Q: What does MACE-MPA-0 (machine-learned potential) give for the (100) surface of YNiSiN [P4/nmm] (3.6 Å film)?
A: The surface energy is 1.4 J/m².

Task: estimate the HSE06+D3 result for a free-standing 2D crystal of CuB2C8N8 [C2/m] (layer count 2).
Answer: electron affinity 6.3 eV

Task: estimate the HSE06 result for the (11-20) surface of InBi [P63mc] (9.5 Å film) (remark: doubtful: it includes the strain energy of another functional's geometry).
Answer: surface energy 0.2 J/m²

Task: estimate the PBEsol result for a (010)-oriented Ba2Au2Sn surface [Immm] (film 6.4 angstroms in thickness).
Answer: surface energy 0.5 J/m²

Q: What does LDA give for a (001)-oriented Ru4Ni surface [Immm] (film 19.6 angstroms in thickness)?
A: The density of states within about 0.2 eV of the Fermi level is 1.068 states/eV per atom.

Task: estimate the PBEsol result for Ba8RhAu4 [R-3m].
Answer: density of states within about 0.4 eV of the Fermi level 0.710 states/eV per atom

Q: What does r²SCAN give for Ta5W [P4/mmm]?
A: The lattice constant a is 3.268 Å, the lattice constant c is 9.903 Å, the density is 17.09 g/cm³, the mean distance to the nearest neighbour is 2.820 Å and the shortest distance between two atoms is 2.795 Å.

Task: estimate the PBEsol+DMFT result for a (101)-oriented NdCo2As2 surface [I4/mmm] (film 7.4 angstroms in thickness).
Answer: largest lasting moment of a d shell in the paramagnet 0.264 μB, largest instantaneous moment of a d shell 1.421 μB and mass enhancement of the quasiparticles 1.353

Task: estimate the LDA result for a (100)-oriented SrYSb surface [I4/mmm] (film 9.5 angstroms in thickness).
Answer: density of states within about 0.2 eV of the Fermi level 1.050 states/eV per atom

Task: estimate the LDA result for a film with its surfaces parallel to the (100) planes of ordered Hg0.5Zn0.5S (≈10-Å-thick layer, indices in the ordered crystal's lattice basis).
Answer: electron affinity 4.8 eV

Q: What does r²SCAN give for a Cl-on-S substitution (next to 3 Cr and 1 Mg) in Mg2InCr3S8 [R-3m] (on 1 of 16 sublattice sites) (remark: not the ground state)?
A: The net spin moment of the cell is 19 μB and the largest spin moment on one atom is 3.153 μB.

Q: What does HSE06 give for a Zr-on-Ti substitution in Nb3TiC2Ge2 [P3m1] (on 1 of 4 sublattice sites)?
A: The substitution energy is 0.0 eV.

Task: estimate the HSE06+D3 result for SnPt3S2Se6 [Pm].
Answer: volume 22 Å³ per atom

Q: What does HSE06 give for a free-standing 2D crystal of YFBr2?
A: The electron affinity is 3.2 eV.

Q: What does PBEsol give for a (11-20)-oriented Cs3K2AuAs2 surface [R-3m] (film 11.9 angstroms in thickness)?
A: The ionization potential is 2.2 eV.

Task: estimate the r2SCAN+SOC result for the (110) surface of Pd5Au4Bi [P4/mmm] (7.1 Å film).
Answer: density of states within about 0.2 eV of the Fermi level 0.586 states/eV per atom

Task: estimate the PBEsol+U result for a neutral Mg vacancy (site 2 of 2) in MgCrO4 [C2/m] (24-atom cell).
Answer: net spin moment of the cell 2 μB and largest spin moment on one atom 0.582 μB

Q: What does HSE06 give for a (100)-oriented Cu2InAlTe4 surface [I-4] (film 9.1 angstroms in thickness)?
A: The surface energy is 0.6 J/m².

Q: What does PBEsol give for the (010) surface of BaAuBiSe3 [P21/m] (4.2 Å film) (remark: doubtful: the cells may differ in a second way, such as a distortion that only some of them made, so their differences needn't come from the stated change)?
A: The electron affinity is 3.3 eV.

Task: estimate the PBEsol result for a neutral Hf interstitial in Hf5Pt3 [P63/mcm] (32-atom cell, Hf-rich).
Answer: formation energy 2.8 eV

Q: What does PET-OMat-S (machine-learned potential) give for a neutral N-site vacancy (site 4 of 8) in ScGaAl6N8 [Pm] (vs. pure elements, 32 atoms/cell)?
A: The formation energy is 3.4 eV.

Task: estimate the r²SCAN result for a (010)-oriented Y2Hf2N3 surface [C2/m] (film 8.4 angstroms in thickness).
Answer: work function 3.0 eV

Task: estimate the PET-OMat-S (machine-learned potential) result for an Al-on-Ge substitution (4-fold site) in Sr2ScIr4Ge3 [P-4m2] (on 1 of 12 sublattice sites).
Answer: substitution energy -0.3 eV

Q: What does r²SCAN give for an O-on-N substitution (site 1 of 7) in Ga4Al3N7 [R3m] (doped with 14.3% oxygen)?
A: The lattice constant a is 3.150 Å, the lattice constant c is 54.88 Å, the mean distance from the doped site to its 4 nearest neighbours is 2.031 Å and the change in volume per atom is 2.136 %.

Q: What does r2SCAN+D4 give for a free-standing 2D crystal of Bi3Sb3S2Te7 [P1] (1 ML)?
A: The hole mass (harmonic mean over directions) is 0.715 m_e.

Task: estimate the r²SCAN result for Ru5Pt7 [Cm].
Answer: lattice constant a 11.67 Å, lattice constant b 3.846 Å and lattice constant c 8.687 Å

Q: What does r2SCAN+SOC give for Pt3Al [Pm-3m]?
A: The density of states within about 0.4 eV of the Fermi level is 0.565 states/eV per atom.

Q: What does SG4 give for Y2BiPS2 [P-4m2]?
A: The computed band gap is 0.0 eV.

Q: What does PBEsol give for Cs4IrSO3 [Cm]?
A: The computed band gap is 0.3 eV.

Task: estimate the r²SCAN result for a (100)-oriented MnPd2Ga surface [I4/mmm] (film 4.0 angstroms in thickness).
Answer: surface energy 1.4 J/m²

Q: What does HISS give for Ga2Te5 [Cmc21] (remark: doubtful)?
A: The mean electron effective mass is 0.31 electron masses.

Q: What does SevenNet-0 (machine-learned potential) give for Lu2Si2O7 [C2/m]?
A: The bulk modulus is 148 GPa.